Calculated properties

1. ruthenium (Ru) (space group P6₃/mmc), (0001) cleavage with Cu replacing Ru atoms at the fracture plane, 5.26 Cu per nm² or 1 per 3 primitive cells of the plane, neutral cell, cut between atomic planes 2.13 Å apart: r2SCAN (remark: not checked against measurements) relaxed work of separation (both faces together) 5.01 J/m²
2. Mo (space group Im-3m), cleavage through a sheet of Te on Mo sites in the (100) plane, 2.52 Te per nm² or 1 per 4 primitive cells of the plane, neutral cell, cut between atomic planes 1.58 Å apart: r2SCAN (remark: not checked against measurements; r2SCAN probably overstates the clean faces' magnetism) relaxed work of separation (both faces together) 5.34 J/m²
3. Ir (space group Fm-3m), cleavage through a sheet of Cu on Ir sites in the (111) plane, 3.91 Cu per nm² or 1 per 4 primitive cells of the plane, neutral cell, cut between atomic planes 2.22 Å apart: PBEsol on rescaled r²SCAN geometries (remark: not checked against measurements) relaxed work of separation (both faces together) 5.18 J/m²